Calculated properties

Within r²SCAN, O at the coincidence interface of Rh(111) with N-terminated WC-type TaN(0001) (most stable site, one solute atom per 1.00 nm², matched at 16:13 surface cells, rotated by 13.9°, TaN strained by 1.5% and 1.5%) (remark: an idealized interface, with no sites tried inside the TaN) is found to have a shortest O-Rh distance from the solute of 1.96 Å, a shortest O-N distance from the solute of 2.58 Å, a Bader charge of the O solute of -0.79 e and a Voronoi volume of the O solute of 12.4 Å³.
Within r2SCAN+rVV10, O at the coincidence interface of Rh(111) with two sheets of graphene (most stable site, one solute atom per 0.81 nm², matched at 13:16 surface cells, rotated by 13.9°, graphene strained by -1.6% and -1.6%) (remark: an idealized interface, with no sites tried inside the graphene) is found to have a shortest O-Rh distance from the solute of 1.95 Å, a shortest O-C distance from the solute of 2.46 Å, a Bader charge of the O solute of -0.84 e and a Voronoi volume of the O solute of 12.6 Å³.